Calculated properties

r2SCAN + T-matrix predicts that the Fe interstitial in zinc blende GaAs in No. 216 (+1 charge state with 3 unpaired e⁻) (remark: not checked against measurements; the defect's scattering is probably a little low; a charged defect's resonance can depend on the cell's size; leaves out scattering by the defect's spin or reorientation) has a first (lowest) phonon-scattering resonance frequency, from phase shifts, whether sharp or broad of 1.5 THz. r2SCAN+rVV10 gives the reaction YI2* + F* → Y vacancy + YFI2(g) at a top Y atom (originally bonded to 8 F) on YF3(010) (1.66 nm² surface cell) (remark: not checked against measurements) an energy required for desorption of the etch product of 6.32 eV. r2SCAN with semicore states predicts that an O atom (bonded to 3 Ga at 1.86 to 1.93 Å) in amorphous In-Ga-Zn oxide (In:Ga:Zn = 2:3:1) (defect-free, quenched sample 4) (remark: such values missed their lab check; a learned potential made the glass) has a C_Q(¹⁷O) of 5.87 MHz. DFT-r2SCAN gives cleavage on the (100) plane of rhodium silicide RhSi in No. 198 (B20 type, cut across a 1.43 Å interlayer gap, Rh–Si terminated on both halves) a rigid-body separation energy E_sep at a crack opening of 0.15 Å of 0.129 J m⁻², a rigid-body separation energy E_sep at a crack opening of 0.3 Å of 0.424 J m⁻², a rigid-body separation energy E_sep at a crack opening of 0.45 Å of 0.787 J m⁻², a rigid-body separation energy E_sep at a crack opening of 0.6 Å of 1.162 J m⁻², a rigid-body separation energy E_sep at a crack opening of 0.8 Å of 1.625 J m⁻² and a rigid-body separation energy E_sep at a crack opening of 1.05 Å of 2.102 J m⁻². r2SCAN+rVV10 predicts that the etch step (*Ge)2GeF2 → the surface without it + GeF2(g) (GeF2 leaving; once the site has reacted with 1 HF) on (111)-oriented germanium in which every top surface atom carries one H atom (1.25 nm² surface cell) has an outward dipole difference per cell, μ_final − μ_initial, between the surfaces after and before the step, with any gaseous product desorbed of 0.30 e Å. LAK on r2SCAN geometries predicts that an In atom (bonded to 5 O; to 6 O without the defect; 2.42 Å from the defect) at an O vacancy (charge 0; the missing O was bonded to 1 In, 1 Ga and 2 Zn; nearest metals Ga at 1.7 Å, Zn at 2.0 Å, In at 2.4 Å, Zn at 2.5 Å and Ga at 3.2 Å) in amorphous In-Ga-Zn oxide (In:Ga:Zn = 3:2:1) (remark: such values missed their lab check, which had only other elements; a learned potential made the glass) has a QCC C_Q for In-115 of -150 MHz. rev-vdW-DF2 gives one As atom filling a single Si vacancy 3.8 Å beneath the Co/Si-terminated (110) facet of CoSi2 an As height above the topmost atoms of the clean surface of -3.80 Å, an off-site displacement of As of 0.01 Å, a r(As–nearest Co) of 2.29 Å, a r(As–nearest Si) of 2.72 Å, a Bader net atomic charge Q(As) of -0.10 e and a maximum displacement of the host atoms of 0.09 Å. rev-vdW-DF2 predicts that solid Ga(C13H25N2)(C4H9)2 (C13H25N2 has SMILES CC(=CC(C)=NC(C)(C)C)[N-]C(C)(C)C, C4H9 has SMILES [CH2-]C(C)C) (molecular solid, space group: P21/c, formula units per primitive cell: 4, packing: hypothetical, from the Al analog) has an average Ga–N bond length of 2.028 Å, an average Ga–C bond length of 2.015 Å, a minimum intermolecular C–H distance of 2.63 Å, a shortest H···H contact between neighboring molecules of 2.16 Å and a shortest C···C contact between neighboring molecules of 3.48 Å.